Computed values

low-density a-InGaZnO4 model with ρ = 4.75 g·cm⁻³, O atom (bonded to 1 In, 1 Ga and 1 Zn; 2.63 Å from the defect) at interstitial H (charge -1; as H on metal; nearest metals In at 1.9 Å, In at 2.1 Å, In at 2.8 Å, In at 2.8 Å and Zn at 2.9 Å) / LAK on r2SCAN geometries (remark: such values missed their lab check; a learned potential made the glass; the structure isn't a minimum in HSE06; usually not the lowest form at this charge) / ¹⁷O C_Q 3.47 MHz